DFT results

formula; space group; system; theory; calculated smallest direct gap [eV]; experiment
ScAlPAs; R3m; -; r²SCAN; 1.820; -
S4 Se2 Sn3; P3m1; -; DD-RSH-CAM; 2.284; -
titanium(IV) oxide; C2/m; on the lattice of HfO2; HSE06; 3.649; unstrained TiO2 (anatase, I41/amd): smallest direct gap 3.5 eV
Al1 Ga7 Te8; P3m1; -; LDA; 0.583; -